DFT results

When PuCdPN (space group R-3m) is calculated with DFT (r2SCAN), the ⟨V<sub>Bader</sub>⟩(Pu) is 18.5 Å³, the ⟨V<sub>Bader</sub>⟩(Cd) is 18.6 Å³, the ⟨V<sub>Bader</sub>⟩(P) is 23.2 Å³ and the ⟨V<sub>Bader</sub>⟩(N) is 14.1 Å³. When CrMn<sub>2</sub>O<sub>12</sub>P<sub>3</sub> (space group No. 15) is calculated with r2SCAN+U, the ⟨V<sub>Bader</sub>⟩(Mn) is 7.8 Å³, the ⟨V<sub>Bader</sub>⟩(Cr) is 8.8 Å³, the ⟨V<sub>Bader</sub>⟩(P) is 2.8 Å³ and the ⟨V<sub>Bader</sub>⟩(O) is 14.6 Å³. When Hf<sub>2</sub>Ir<sub>3</sub>Mg (space group No. 123) is calculated with DFT (r2SCAN), the ⟨V<sub>Bader</sub>⟩(Mg) is 5.2 Å³, the ⟨V<sub>Bader</sub>⟩(Hf) is 11.9 Å³ and the ⟨V<sub>Bader</sub>⟩(Ir) is 23.6 Å³. We ran DFT (r2SCAN) on Al<sub>3</sub>Ge<sub>4</sub>Ho<sub>2</sub> (space group No. 64) and found that its ⟨V<sub>Bader</sub>⟩(Ho) is 16.8 Å³, its ⟨V<sub>Bader</sub>⟩(Al) is 9.2 Å³ and its ⟨V<sub>Bader</sub>⟩(Ge) is 27.4 Å³. When Pt2AgZn6 (space group C2/m) is calculated with DFT (r2SCAN), the ⟨V<sub>Bader</sub>⟩(Pt) is 20.4 Å³, the ⟨V<sub>Bader</sub>⟩(Ag) is 15.8 Å³ and the ⟨V<sub>Bader</sub>⟩(Zn) is 12.1 Å³. When MgNiSc<sub>3</sub> (space group No. 11) is calculated with DFT (r2SCAN), the ⟨V<sub>Bader</sub>⟩(Sc) is 17.6 Å³, the ⟨V<sub>Bader</sub>⟩(Mg) is 30.8 Å³ and the ⟨V<sub>Bader</sub>⟩(Ni) is 25.0 Å³. When IrLaO<sub>6</sub>Sr<sub>2</sub> (space group No. 148) is calculated with DFT (r2SCAN), the ⟨V<sub>Bader</sub>⟩(Sr) is 17.2 Å³, the ⟨V<sub>Bader</sub>⟩(La) is 18.0 Å³, the ⟨V<sub>Bader</sub>⟩(Ir) is 11.2 Å³ and the ⟨V<sub>Bader</sub>⟩(O) is 14.1 Å³. We ran r2SCAN+U on As<sub>6</sub>Ba<sub>2</sub>Cu<sub>7</sub>O<sub>24</sub> (space group No. 2) and found that its ⟨V<sub>Bader</sub>⟩(Ba) is 23.6 Å³, its ⟨V<sub>Bader</sub>⟩(Cu) is 10.3 Å³, its ⟨V<sub>Bader</sub>⟩(As) is 7.4 Å³ and its ⟨V<sub>Bader</sub>⟩(O) is 14.1 Å³. We ran DFT (r2SCAN) on B<sub>4</sub>BaRh<sub>6</sub> (space group No. 191) and found that its ⟨V<sub>Bader</sub>⟩(Ba) is 22.6 Å³, its ⟨V<sub>Bader</sub>⟩(Rh) is 17.5 Å³ and its ⟨V<sub>Bader</sub>⟩(B) is 7.7 Å³. When ScTiCu4Al2 (space group I41/amd) is calculated with DFT (r2SCAN), the ⟨V<sub>Bader</sub>⟩(Sc) is 10.3 Å³, the ⟨V<sub>Bader</sub>⟩(Ti) is 10.1 Å³, the ⟨V<sub>Bader</sub>⟩(Cu) is 17.6 Å³ and the ⟨V<sub>Bader</sub>⟩(Al) is 10.4 Å³. When K<sub>2</sub>Fe(SO<sub>4</sub>)<sub>2</sub>·2H<sub>2</sub>O (space group No. 2) is calculated with r2SCAN+U, the ⟨V<sub>Bader</sub>⟩(K) is 19.1 Å³, the ⟨V<sub>Bader</sub>⟩(Fe) is 9.8 Å³, the ⟨V<sub>Bader</sub>⟩(H) is 1.7 Å³, the ⟨V<sub>Bader</sub>⟩(S) is 3.6 Å³ and the ⟨V<sub>Bader</sub>⟩(O) is 16.0 Å³. When As<sub>3</sub>Nb<sub>4</sub> (space group No. 63) is calculated with DFT (r2SCAN), the ⟨V<sub>Bader</sub>⟩(Nb) is 15.2 Å³ and the ⟨V<sub>Bader</sub>⟩(As) is 20.6 Å³. We ran r2SCAN+rVV10 on Ca<sub>4</sub>Al<sub>2</sub>(CO<sub>3</sub>)(OH)<sub>12</sub>·5H<sub>2</sub>O (space group No. 1) and found that its ⟨V<sub>Bader</sub>⟩(Ca) is 11.7 Å³, its ⟨V<sub>Bader</sub>⟩(Al) is 3.2 Å³, its ⟨V<sub>Bader</sub>⟩(H) is 2.1 Å³, its ⟨V<sub>Bader</sub>⟩(C) is 3.0 Å³ and its ⟨V<sub>Bader</sub>⟩(O) is 15.6 Å³. We ran DFT (r2SCAN) on Al<sub>2</sub>AuMg (space group No. 63) and found that its ⟨V<sub>Bader</sub>⟩(Mg) is 6.5 Å³, its ⟨V<sub>Bader</sub>⟩(Au) is 38.5 Å³ and its ⟨V<sub>Bader</sub>⟩(Al) is 13.3 Å³. When C<sub>7</sub>H<sub>12</sub>O<sub>10</sub>SZn (space group No. 9) is calculated with r2SCAN+rVV10, the ⟨V<sub>Bader</sub>⟩(Zn) is 8.8 Å³, the ⟨V<sub>Bader</sub>⟩(H) is 2.9 Å³, the ⟨V<sub>Bader</sub>⟩(C) is 9.1 Å³, the ⟨V<sub>Bader</sub>⟩(O) is 17.0 Å³ and the ⟨V<sub>Bader</sub>⟩(S) is 5.2 Å³. When BaCu (space group No. 166) is calculated with r2SCAN+rVV10, the ⟨V<sub>Bader</sub>⟩(Ba) is 45.6 Å³ and the ⟨V<sub>Bader</sub>⟩(Cu) is 24.0 Å³. We ran DFT (r2SCAN) on GaMg<sub>4</sub>Sn (space group No. 12) and found that its ⟨V<sub>Bader</sub>⟩(Mg) is 9.5 Å³, its ⟨V<sub>Bader</sub>⟩(Ga) is 41.5 Å³ and its ⟨V<sub>Bader</sub>⟩(Sn) is 48.9 Å³. We ran r2SCAN+rVV10 on Cs2Pr2ZrSe6 (space group C2/m) and found that its ⟨V<sub>Bader</sub>⟩(Cs) is 38.7 Å³, its ⟨V<sub>Bader</sub>⟩(Pr) is 20.7 Å³, its ⟨V<sub>Bader</sub>⟩(Zr) is 13.8 Å³ and its ⟨V<sub>Bader</sub>⟩(Se) is 38.8 Å³. We ran DFT (r2SCAN) on Sr2SnF8 (space group Cm) and found that its ⟨V<sub>Bader</sub>⟩(Sr) is 16.2 Å³, its ⟨V<sub>Bader</sub>⟩(Sn) is 9.2 Å³ and its ⟨V<sub>Bader</sub>⟩(F) is 13.2 Å³. When GeO<sub>2</sub>Y<sub>3</sub> (space group No. 71) is calculated with DFT (r2SCAN), the ⟨V<sub>Bader</sub>⟩(Y) is 15.1 Å³, the ⟨V<sub>Bader</sub>⟩(Ge) is 30.4 Å³ and the ⟨V<sub>Bader</sub>⟩(O) is 15.2 Å³. We ran DFT (r2SCAN) on YPt3Si (space group I4mm) and found that its ⟨V<sub>Bader</sub>⟩(Y) is 14.3 Å³, its ⟨V<sub>Bader</sub>⟩(Pt) is 21.7 Å³ and its ⟨V<sub>Bader</sub>⟩(Si) is 8.5 Å³. When CaHfIrO6 (space group P-31c) is calculated with DFT (r2SCAN), the ⟨V<sub>Bader</sub>⟩(Ca) is 12.3 Å³, the ⟨V<sub>Bader</sub>⟩(Hf) is 10.1 Å³, the ⟨V<sub>Bader</sub>⟩(Ir) is 10.6 Å³ and the ⟨V<sub>Bader</sub>⟩(O) is 14.5 Å³. We ran DFT (r2SCAN) on Li2ReF6 (space group P42/mnm) and found that its ⟨V<sub>Bader</sub>⟩(Li) is 3.0 Å³, its ⟨V<sub>Bader</sub>⟩(Re) is 11.6 Å³ and its ⟨V<sub>Bader</sub>⟩(F) is 13.6 Å³. We ran DFT (r2SCAN) on GaMg<sub>5</sub> (space group No. 38) and found that its ⟨V<sub>Bader</sub>⟩(Mg) is 15.0 Å³ and its ⟨V<sub>Bader</sub>⟩(Ga) is 40.8 Å³. When Hf<sub>6</sub>NS (space group No. 148) is calculated with DFT (r2SCAN), the ⟨V<sub>Bader</sub>⟩(Hf) is 20.2 Å³, the ⟨V<sub>Bader</sub>⟩(N) is 11.7 Å³ and the ⟨V<sub>Bader</sub>⟩(S) is 19.7 Å³. We ran DFT (r2SCAN) on Au<sub>2</sub>CaSr<sub>3</sub> (space group No. 12) and found that its ⟨V<sub>Bader</sub>⟩(Sr) is 34.6 Å³, its ⟨V<sub>Bader</sub>⟩(Ca) is 25.9 Å³ and its ⟨V<sub>Bader</sub>⟩(Au) is 47.5 Å³. When AuIn<sub>7</sub>Sr<sub>2</sub> (space group No. 115) is calculated with DFT (r2SCAN), the ⟨V<sub>Bader</sub>⟩(Sr) is 22.1 Å³, the ⟨V<sub>Bader</sub>⟩(Au) is 30.5 Å³ and the ⟨V<sub>Bader</sub>⟩(In) is 29.0 Å³. We ran DFT (r2SCAN) on alpha-AlBaCaF<sub>7</sub> and found that its ⟨V<sub>Bader</sub>⟩(Ba) is 23.4 Å³, its ⟨V<sub>Bader</sub>⟩(Ca) is 11.3 Å³, its ⟨V<sub>Bader</sub>⟩(Al) is 3.0 Å³ and its ⟨V<sub>Bader</sub>⟩(F) is 13.9 Å³. When Ni(IO<sub>3</sub>)<sub>2</sub>·2H<sub>2</sub>O (space group No. 61) is calculated with r2SCAN+rVV10, the ⟨V<sub>Bader</sub>⟩(Ni) is 8.5 Å³, the ⟨V<sub>Bader</sub>⟩(H) is 1.7 Å³, the ⟨V<sub>Bader</sub>⟩(I) is 17.1 Å³ and the ⟨V<sub>Bader</sub>⟩(O) is 15.8 Å³. When Ca<sub>2</sub>CuIr (space group No. 38) is calculated with DFT (r2SCAN), the ⟨V<sub>Bader</sub>⟩(Ca) is 15.0 Å³, the ⟨V<sub>Bader</sub>⟩(Ir) is 36.0 Å³ and the ⟨V<sub>Bader</sub>⟩(Cu) is 25.2 Å³. When CdNa<sub>4</sub>Se<sub>6</sub>Si<sub>2</sub> (space group No. 5) is calculated with DFT (r2SCAN), the ⟨V<sub>Bader</sub>⟩(Na) is 9.9 Å³, the ⟨V<sub>Bader</sub>⟩(Cd) is 18.6 Å³, the ⟨V<sub>Bader</sub>⟩(Si) is 10.7 Å³ and the ⟨V<sub>Bader</sub>⟩(Se) is 38.9 Å³. When LiNa<sub>2</sub>O<sub>6</sub>Pt<sub>2</sub> (space group No. 12) is calculated with DFT (r2SCAN), the ⟨V<sub>Bader</sub>⟩(Na) is 8.1 Å³, the ⟨V<sub>Bader</sub>⟩(Li) is 3.0 Å³, the ⟨V<sub>Bader</sub>⟩(Pt) is 12.5 Å³ and the ⟨V<sub>Bader</sub>⟩(O) is 14.0 Å³.